DFT results

Task: estimate the r²SCAN with HSE06's shift result for amorphous As23Si7Se70 (remark: a learned potential made the glass).
Answer: refractive index at a wavelength of 1550 nm 2.645

Q: What does r²SCAN with HSE06's shift give for Ge–Sb–S glass (19 at.% Ge, 45 at.% Sb and 36 at.% S) (remark: a learned potential made the glass)?
A: The refractive index at a wavelength of 1550 nm is 4.228.

Task: estimate the r²SCAN with HSE06's shift result for amorphous Sb12As8Ge7S73 (remark: a learned potential made the glass).
Answer: refractive index at a wavelength of 1550 nm 2.377

Q: What does r²SCAN with HSE06's shift give for GeSe glass (atomic ratio Ge:Se = 20:80) (remark: a learned potential made the glass)?
A: The refractive index at a wavelength of 1550 nm is 2.452.

Task: estimate the r²SCAN with HSE06's shift result for Si–Sb–Te glass (37 at.% Si, 20 at.% Sb and 43 at.% Te) (remark: a learned potential made the glass).
Answer: refractive index at a wavelength of 1550 nm 3.866

Task: estimate the r²SCAN with HSE06's shift result for Ge–Te–Se glass (29 at.% Ge, 46 at.% Te and 25 at.% Se) (remark: a learned potential made the glass).
Answer: refractive index at a wavelength of 1550 nm 3.426

Q: What does r²SCAN with HSE06's shift give for Ge–As–Te–S glass (12 at.% Ge, 30 at.% As, 26 at.% Te and 32 at.% S) (remark: a learned potential made the glass)?
A: The refractive index at a wavelength of 1550 nm is 3.181.

Q: What does r²SCAN with HSE06's shift give for Ge–Te–Se–S glass (16 at.% Ge, 38 at.% Te, 28 at.% Se and 18 at.% S) (remark: a learned potential made the glass)?
A: The refractive index at a wavelength of 1550 nm is 3.212.

Task: estimate the r²SCAN with HSE06's shift result for amorphous Ge5Te90Se5 (remark: a learned potential made the glass).
Answer: refractive index at a wavelength of 1550 nm 4.767

Task: estimate the r²SCAN with HSE06's shift result for Sb–Se–S glass (5 at.% Sb, 61 at.% Se and 34 at.% S) (remark: a learned potential made the glass).
Answer: refractive index at a wavelength of 1550 nm 2.545

Q: What does r²SCAN with HSE06's shift give for amorphous Ge14Se86 (remark: a learned potential made the glass)?
A: The refractive index at a wavelength of 1550 nm is 2.527.

Task: estimate the r²SCAN with HSE06's shift result for Ge–Te glass (32 at.% Ge and 68 at.% Te) (remark: a learned potential made the glass).
Answer: refractive index at a wavelength of 1550 nm 4.723

Q: What does r²SCAN with HSE06's shift give for Ge–Te–Se glass (19 at.% Ge, 46 at.% Te and 35 at.% Se) (remark: a learned potential made the glass)?
A: The refractive index at a wavelength of 1550 nm is 3.370.

Task: estimate the r²SCAN with HSE06's shift result for Ga–Sb–Se glass (30 at.% Ga, 11 at.% Sb and 59 at.% Se) (remark: a learned potential made the glass).
Answer: refractive index at a wavelength of 1550 nm 2.782

Q: What does r²SCAN with HSE06's shift give for Ga–Ge–Se glass (27 at.% Ga, 18 at.% Ge and 55 at.% Se) (remark: a learned potential made the glass)?
A: The refractive index at a wavelength of 1550 nm is 2.880.

Q: What does r²SCAN with HSE06's shift give for Sn–Ge–Te glass (13 at.% Sn, 32 at.% Ge and 55 at.% Te) (remark: a learned potential made the glass)?
A: The refractive index at a wavelength of 1550 nm is 4.853.